Computed values

We ran r²SCAN on Mg3Co4Ge3 (space group Cmcm) (remark: the magnetic order is undecided) and found that its total magnetic moment per atom is 0.00 Bohr magnetons per atom.

When YMg2O2(PO4) (space group Cmc21) is calculated with r²SCAN+rVV10, the total magnetic moment per atom is 0.00 Bohr magnetons per atom.

We ran r²SCAN on N1 Y3 (space group P3m1) (remark: the magnetic order is undecided) and found that its total magnetic moment per atom is 0.32 Bohr magnetons per atom.

We ran r²SCAN+rVV10 on Co2 Se5 Y2 (space group P4_2/nmc) and found that its total magnetic moment per atom is 0.00 Bohr magnetons per atom.